Calculated properties

Formula & Space group & Method & Remark & Result \\
\hline
Sn$_{3}$Si$_{4}$Ge$_{2}$C$_{3}$ & Cm & PBEsol & - & G$_{VRH}$ 63.52 GPa; modulus of elasticity (Hill average) 157.1 GPa; frequency of the highest optical mode at Γ in the computed cell 704.3 1/cm; ΔH$_{mix}$ relative to SnGe$_{2}$C (R3m) and SnSi$_{2}$C (R3m) 37.12 meV atom⁻¹; ν (Hill average) 0.236; empirical Vickers hardness estimate 9.591 GPa \\
CdSbCl & P2$_{1}$/m & HSE06+D3(BJ) & doubtful: it relaxed to a cell whose proportions differ from the given one's by over 8% & formation energy per atom -0.59 eV atom⁻¹ \\
MoCo$_{8}$ & I4/mmm & HSE06 & - & magnetization M 1.75 μ_B/atom \\
BaSrPtBr & P21/m & r2SCAN & - & average volume per atom 32.6 Å³ per atom \\